## BaCeAg2Br8 (P-1)
r2SCAN+rVV10 results
average net Bader charge per Ag atom: 0.50 e
average net Bader charge per Ba atom: 1.59 e
average net Bader charge per Ce atom: 2.04 e
average net Bader charge per Br atom: -0.58 e

## CaCr4O8 (R-3m)
r2SCAN+U results
average net Bader charge per Ca atom: 1.66 e
average net Bader charge per Cr atom: 1.94 e
average net Bader charge per O atom: -1.18 e

## FeCo2Ge2 (Pmma)
DFT-r2SCAN results
average net Bader charge per Fe atom: 0.31 e
average net Bader charge per Co atom: -0.15 e
average net Bader charge per Ge atom: 0.00 e

## VZn (Cmme)
DFT-r2SCAN results
average net Bader charge per V atom: 0.29 e
average net Bader charge per Zn atom: -0.29 e